1. LaNi₂(100) [Fd-3m] covered by Nb₃Si(100) [P4₂/n]: r2SCAN+rVV10 (remark: the work of separation missed its lab check) contact potential 1.07 eV